Calculated properties

vacuum-separated ZrO2 (-111) slab containing 6 cation layers and constructed from the monoclinic structure (space group P21/c), bare, doped with 1 Ta for Zr and 1 N for O per 44 Å² cell, dopants in the second cation layer by r2SCAN on r2SCAN+rVV10 geometries (remark: not checked against measurements) → dissolution energy of monoclinic TaON in the host, releasing monoclinic ZrO2 0.284 eV per Ta, Δ(E_vac,near − E_vac,far) on doping (faces near to and far from the dopants) 0.12 eV
vacuum-separated Hf0.5Zr0.5O2 (-111) slab containing 6 cation layers and constructed from the monoclinic structure (space group P21/c), Hf and Zr in alternate planes, bare, doped with 1 Ta for Hf and 1 N for O per 44 Å² cell, dopants in the second cation layer by r2SCAN+rVV10 (remark: not checked against measurements) → dissolution energy of monoclinic TaON in the host, releasing monoclinic HfO2 0.311 eV per Ta, Δ(E_vac,near − E_vac,far) on doping (faces near to and far from the dopants) 0.10 eV